{"compound": "trigonal Y3CuGa2Al3", "space_group": "P31m", "system": "neutral antisite yttrium on the aluminum sublattice (YAl), 27 atoms/cell", "method": "DFT (r2SCAN)", "N(E) within ~0.4 eV of EF [states/eV per atom]": 0.424}